a-In-Ga-Zn-O (In:Ga:Zn = 5:1:3) containing an H_i defect, 168-atom supercell, sample 4
functional: DD-PBE0 + transition-state theory with r2SCAN prefactors
remark: a learned potential made the glass; the activation energy is too high, to judge by measurements
log10 D (cm²/s) at 100 °C, q = +1: -17.0
log10 D (cm²/s) at 200 °C, q = +1: -14.1
log10 D (cm²/s) at 300 °C, q = +1: -12.2
log10 D (cm²/s) at 400 °C, q = +1: -10.9

H interstitial in amorphous In-Ga-Sn-Zn-O with atomic ratio In:Ga:Sn:Zn = 2:1:1:2, 145-atom supercell, sample 4
functional: r2SCAN + transition-state theory
remark: a learned potential made the glass; the activation energy is too high, to judge by measurements on In-Ga-Zn oxides
log10 D (cm²/s) at 100 °C, q = +1: -18.1
log10 D (cm²/s) at 200 °C, q = +1: -14.5
log10 D (cm²/s) at 300 °C, q = +1: -12.2
log10 D (cm²/s) at 400 °C, q = +1: -10.6